Calculated properties

We ran SevenNet-0 (machine-learned potential) on a neutral Se vacancy (next to 1 Hf and 2 Sn) in HfSnSe2Te2 (space group Pm) (24-atom cell, from the pure elements) (remark: doubtful: it includes the strain energy of another functional's geometry) and found that its E_f is 1.29 eV. When H_i (q = 0) in FeB-type titanium monosilicide (silicon-rich, 32 atoms/cell) is calculated with PET-MAD-S 1.6 (machine-learned potential), the E_f is 0.32 eV. When S_Pt (q = 0) in PtSnS4 (space group No. 10) (biaxial strain: -2.25%, strain plane: (001) ({10-10} in the hexagonal basis), cell size: 24 atoms, reference: pure elements) is calculated with PET-MAD-S 1.6+D3(BJ) (machine-learned potential), the E_f is 2.60 eV. When v_Li (q = 0) in HgLiP (space group No. 160) ((111) biaxial strain ε = +3%, 24-atom cell, relative to the pure elements) is calculated with PBE+D3(BJ) (remark: doubtful), the E_f is 1.90 eV. We ran r²SCAN+D3(BJ) on a neutral In interstitial in wurtzite InN (space group P63mc) (36-atom cell, In-rich) (remark: doubtful: it includes the strain energy of another functional's geometry) and found that its E_f is 6.05 eV. We ran GGA-PBEsol on v_Cd (q = 0) in ordered Cd0.5Hg0.5S0.5Te0.5 (space group No. 156) (+0.8% biaxial strain in the (0001) plane of the ordered structure, 36-atom supercell, referenced to the pure elements) and found that its E_f is 2.14 eV. We ran DFT-LDA on Al_Ga (q = 0) (site 1 of 5) in AlGa5N6 (space group No. 8) (24-atom cell, μ_i = μ_i(pure element)) (remark: doubtful: it includes the strain energy of another functional's geometry) and found that its E_f is -1.87 eV. We ran GGA-PBE on Li_i (q = 0) in layered hexagonal aluminum nitride (nitrogen-rich, 32 atoms/cell) and found that its E_f is 4.24 eV. We ran MACE-MPA-0+D3(BJ) (machine-learned potential) on a neutral Ga-on-Sc antisite (site 1 of 2) in Sc2InGaO6 (space group R3) (40-atom cell, from the pure elements) and found that its E_f is 4.40 eV. We ran DFT-LDA on a neutral W-on-Mo antisite (next to 5 S and 1 Se) in WMoS2Se2 (space group Cm) (24-atom cell, from the pure elements) (remark: doubtful: it includes the strain energy of another functional's geometry) and found that its E_f is 0.20 eV. When N_i (q = 0) in C16 CuAl2 (aluminum-rich, 24 atoms/cell) is calculated with PET-OMat-S (machine-learned potential), the E_f is -1.42 eV. We ran r2SCAN meta-GGA on v_Cd (q = 0) in ordered CdTe0.75Se0.25 (space group No. 215) (32-atom cell, μ_i = μ_i(pure element)) (remark: doubtful: it includes the strain energy of another functional's geometry) and found that its E_f is 2.63 eV. When a neutral P vacancy (next to 4 Ga) in Ga3AlP4 (space group Amm2) (32-atom cell, from the pure elements) is calculated with PET-OMat-S (machine-learned potential), the E_f is 3.13 eV. We ran vdW-DF2 on v_S (q = 0) (next to 2 Ge and 1 Sn) in ordered Sn0.5Ge0.5S0.5Se0.5 (space group No. 6) (32-atom cell, μ_i = μ_i(pure element)) (remark: doubtful: it includes the strain energy of another functional's geometry) and found that its E_f is 2.16 eV. We ran GGA-PBEsol on v_O (q = 0) (next to 4 Cu) in Cu5Ag3O4 (space group No. 8) (24-atom cell, μ_i = μ_i(pure element)) (remark: doubtful) and found that its E_f is 2.62 eV. When Ge_Si (q = 0) (4-fold site) in ordered Ge0.5Si2.5N4 (space group No. 166) (28-atom cell, μ_i = μ_i(pure element)) is calculated with optB86b-vdW (remark: doubtful: it includes the strain energy of another functional's geometry), the E_f is 2.32 eV. We ran LAK on v_Al (q = 0) in ordered ScGa0.5Al0.5O3 (space group No. 146) (40-atom cell, μ_i = μ_i(pure element)) (remark: doubtful: it includes the strain energy of another functional's geometry) and found that its E_f is 13.25 eV. When v_Si (q = 0) (next to 3 Mo, 2 Nb and 9 Si) in MoNb2Si6 (space group No. 21) (36-atom cell, μ_i = μ_i(pure element)) is calculated with optB88-vdW (remark: doubtful: it includes the strain energy of another functional's geometry), the E_f is 1.56 eV. We ran PET-OMAD-S (machine-learned potential) on v_C (q = 0) in InC (space group No. 225) (indium-rich, 32 atoms/cell) and found that its E_f is -0.81 eV. We ran GGA-PBEsol on Hf_Bi (q = 0) in BiPdHf (space group No. 107) (27-atom cell, μ_i = μ_i(pure element)) (remark: doubtful: it includes the strain energy of another functional's geometry) and found that its E_f is -0.11 eV. When v_F (q = 0) in ZnBaAsF (space group No. 129) (32-atom cell, μ_i = μ_i(pure element)) is calculated with SevenNet-l3i5 (machine-learned potential), the E_f is 5.13 eV. When v_Te (q = 0) (next to 3 Sb) in a sheet of ScSnSbTe4 (28-atom cell, μ_i = μ_i(pure element)) is calculated with DFT-LDA, the E_f is 1.52 eV. We ran SevenNet-0 (machine-learned potential) on v_Nb (q = 0) in ordered Ta0.5Nb0.5Co3 (space group No. 123) (32-atom cell, μ_i = μ_i(pure element)) and found that its E_f is 2.57 eV. We ran MACE-MPA-0 (machine-learned potential) on Si_Ge (q = 0) (site 1 of 2) in ordered Sn0.25Ge0.5Si0.25O2 (space group No. 3) (24-atom cell, μ_i = μ_i(pure element)) and found that its E_f is -2.66 eV.